Calculated properties

Calculations on missing O atom near the interface of amorphous SiO2 with amorphous InGaZnO4, atomistic model 2 (at a depth of 0.5 Å in amorphous InGaZnO4 from interface 2, with 2 In and 1 Si nearest neighbors) with HISS (remark: one site in one model; one charge is only metastable; the glass itself may hold the carrier; the defect moves or rebonds away from this site; not converged with the cell's size; a lower structure may be missing; the same calculation in HSE06 missed its lab check) yield a transition level above valence band of amorphous InGaZnO4 (+2/0) of 3.67 eV.